First-principles data

At the r²SCAN+rVV10 level, triclinic AuSb<sub>2</sub>Xe<sub>2</sub>F<sub>12</sub> (P-1) shows a √⟨u_a²⟩ of Au at 298 K of 0.159 Å, an rms displacement of Au along the b axis at 298 K of 0.152 Å, an rms vibrational amplitude of gold in the c direction at 298 K of 0.136 Å, a √⟨u_a²⟩ of Sb at 298 K of 0.148 Å, an rms displacement of Sb along the b axis at 298 K of 0.152 Å and an rms vibrational amplitude of antimony in the c direction at 298 K of 0.143 Å. At the r2SCAN level, rhombohedral CaMg<sub>2</sub>TeO<sub>6</sub> (R3) shows an rms vibrational amplitude of calcium in the c direction at 298 K of 0.080 Å, an rms thermal displacement of Ca atoms normal to the c axis at 298 K of 0.075 Å, an rms vibrational amplitude of magnesium in the c direction at 298 K of 0.081 Å, an rms thermal displacement of Mg atoms normal to the c axis at 298 K of 0.074 Å, an rms vibrational amplitude of tellurium in the c direction at 298 K of 0.056 Å and an rms thermal displacement of Te atoms normal to the c axis at 298 K of 0.054 Å. At the r²SCAN+U level, tetragonal CoAsO<sub>4</sub> (I4<sub>1</sub>md) shows an rms vibrational amplitude of cobalt in the c direction at 298 K of 0.041 Å, an rms thermal displacement of Co atoms normal to the c axis at 298 K of 0.049 Å, an rms vibrational amplitude of arsenic in the c direction at 298 K of 0.042 Å, an rms thermal displacement of As atoms normal to the c axis at 298 K of 0.052 Å, an rms vibrational amplitude of oxygen in the c direction at 298 K of 0.052 Å and an rms thermal displacement of O atoms normal to the c axis at 298 K of 0.069 Å. At the r²SCAN+U level, BaMn2O3 (Immm) shows a √⟨u_a²⟩ of O at 298 K of 0.095 Å, an rms displacement of O along the b axis at 298 K of 0.087 Å and an rms vibrational amplitude of oxygen in the c direction at 298 K of 0.091 Å.